Simulation summary

When the gas-phase dissociative ionization e⁻ + GaF(NH2) → Ga(NH2)⁺ + F + 2 e⁻ is calculated with CCSD(T)//ωB97X-D3(BJ) (remark: not checked against measurements), the Eth (thermochemical, 0 K) is 12.09 eV.